formula; symmetry; case; functional; largest local magnetic moment (spin contribution) [Bohr magnetons]
monoclinic Mn2TiMoO7; Cm; using the Mn2GeMoO7 cell parameters; PBE+U; 4.489
trigonal CuCoFeF6; P321; -; PBE+U; 3.760
CoBr2; -; sheet; PBEsol; 2.362
rhombohedral CdMnTi2O6; R3; applied [11-20]–[0001] shear of +1.2%; PBE+U; 4.618
rhombohedral Y2Co11Ni6; R-3m; -; PBE; 1.650
MgCo3Zn4O8; P3m1; -; r2SCAN; 2.600
rhombohedral BiRuFe2O6; R3; -; HSE06; 3.938
tetragonal Sc5FeSb9; P4/n; -; PBE; 2.130